Q: What does r2SCAN+rVV10 give for monoclinic Tl2Ca2USe6 [C2/m, no. 12]?
A: The energy above hull is 76 meV/atom, the cohesive energy is 4.21 eV/atom, the density is 5.95 g/cm³ and the formation energy with spin-orbit coupling is -1.351 eV/atom.

Q: What does r²SCAN give for tetragonal MnCoIr6 [P4/mmm, no. 123]?
A: The sizes of spin moments (with spin-orbit coupling, Mn) is 3.37 μB, the sizes of spin moments (with spin-orbit coupling, Co) is 2.07 μB, the sizes of spin moments (with spin-orbit coupling, Ir) is 0.31 μB and the net spin moment (with spin-orbit coupling) is 0.49 μB per formula unit.

Q: What does r²SCAN give for orthorhombic Zr3SiO [Cmcm, no. 63]?
A: The elastic constant (C11) is 250 GPa, the elastic constant (C12) is 119 GPa, the elastic constant (C13) is 113 GPa, the elastic constant (C22) is 224 GPa, the elastic constant (C23) is 103 GPa and the elastic constant (C33) is 331 GPa.

Q: What does HSE give for hexagonal Y3Rh9Sn3As2 [P-62m, no. 189]?
A: The theoretical band gap is 0.00 eV.

Q: What does r²SCAN give for orthorhombic Hf2ZrSi [Cmcm, no. 63]?
A: The quadrupole coupling size (Zr) is 33.3 MHz, the highest NQR line (Zr) is 9.78 MHz, the field gradient Vzz (Si) is 1.14 ×10²¹ V/m² and the field gradient's asymmetry (Si) is 0.03.

Task: estimate the r²SCAN result for orthorhombic LaHfO2N [I2_12_12_1, no. 24].
Answer: distance to the next valence band 0.46 eV

Q: What does r²SCAN give for monoclinic HfNbBi [C2/m, no. 12]?
A: The quadrupole coupling size (Nb) is 48.1 MHz, the highest NQR line (Nb) is 7.54 MHz, the field gradient Vzz (Bi) is -32.0 ×10²¹ V/m², the field gradient's asymmetry (Bi) is 0.49, the quadrupole coupling size (Bi) is 326 MHz and the highest NQR line (Bi) is 53.3 MHz.

Q: What does r²SCAN give for orthorhombic CuSbF7 [Imma, no. 74]?
A: The shear modulus is 10.9 GPa, the Young's modulus is 27.3 GPa, the Poisson ratio is 0.25, the density is 3.75 g/cm³, the hydrostatic bulk modulus is 9.1 GPa and the universal anisotropy index is 5.5.

Task: estimate the r2SCAN+rVV10 result for monoclinic BiCuO2 [P2_1/m, no. 11].
Answer: shear modulus 23.2 GPa, Young's modulus 61.2 GPa, Poisson ratio 0.32, density 8.05 g/cm³, hydrostatic bulk modulus 52.9 GPa and universal anisotropy index 2.3

Q: What does r2SCAN+rVV10 give for RaSrCl4 [P4/mmm]?
A: The hole mass (in the ab plane) is 1.4 m_e and the hole mass (along c) is 4.1 m_e.

Q: What does r²SCAN give for orthorhombic ErIrGe [Pnma, no. 62]?
A: The colour CIELAB (L*) is 71, the colour CIELAB (a*) is -2, the colour CIELAB (b*) is 0.00 and the colour CIELAB (C*) is 2.

Task: estimate the r²SCAN result for tetragonal Mg5Ag3 [I4/mcm, no. 140].
Answer: mean Bader charge (Mg) 1.46 e and mean Bader charge (Ag) -2.43 e

Q: What does r²SCAN give for Sc3Ir2In4 [P-6]?
A: The bulk modulus is 98 GPa.

Q: What does r²SCAN give for Nb2NiIr [P4/mmm]?
A: The nearest neighbours (Nb–Ir) is 2.76 Å and the nearest neighbours (Nb–Ni) is 2.76 Å.

Q: What does r2SCAN+rVV10 give for SrAcAgSe3 [P21/m]?
A: The field gradient Vzz (Ac) is -6.05 ×10²¹ V/m² and the field gradient's asymmetry (Ac) is 0.11.

Task: estimate the r2SCAN+U result for FrVO(PO4) [P212121].
Answer: nearest neighbours (P–O) 1.52 Å, nearest neighbours (V–O) 1.60 Å and nearest neighbours (Fr–O) 3.12 Å